Task: estimate the DFT-PBEsol result for BeZn3S4 in P3m1.
Answer: bulk elastic modulus 82 GPa

Task: estimate the SevenNet-l3i5 (machine-learned potential) result for PtIrSi2 in P21/m.
Answer: bulk elastic modulus 178 GPa

Q: What does MACE-MPA-0 (machine-learned potential) give for AlGaN2 in P3m1?
A: The bulk elastic modulus is 169 GPa.

Q: What does PET-OMat-S (machine-learned potential) give for ordered HgSe0.5Te0.5 in P3m1 (constrained to the Cd2SeTe lattice)?
A: The bulk elastic modulus is 41 GPa.

Q: What does PET-OMat-S (machine-learned potential) give for Mn2SeTe in P-6m2?
A: The bulk elastic modulus is 31 GPa.

Q: What does PET-OMat-S (machine-learned potential) give for NaCd13 in Fm-3c?
A: The bulk elastic modulus is 37 GPa.

Task: estimate the DFT-PBE result for rock-salt YBi.
Answer: bulk elastic modulus 55 GPa

Task: estimate the rigid-ion Morse (force field) result for SOD-MgO.
Answer: bulk elastic modulus 94 GPa
Measurements on MgO (phase not stated) find a bulk modulus of 156 GPa (isothermal, Murnaghan fit to 94.1 GPa, diamond anvil compression).

Task: estimate the MACE-MPA-0 (machine-learned potential) result for Hf2SiN4 in Imma.
Answer: bulk elastic modulus 207 GPa

Q: What does DFT-PBEsol give for Ba2Cu3As2O2 in I4/mmm?
A: The bulk elastic modulus is 70 GPa.

Task: estimate the r2SCAN+D3(BJ) result for BiSbTe3 in R3m.
Answer: bulk elastic modulus 31 GPa

Q: What does MACE-MPA-0 (machine-learned potential) give for Mg4TiSiO8 in F-43m?
A: The bulk elastic modulus is 161 GPa.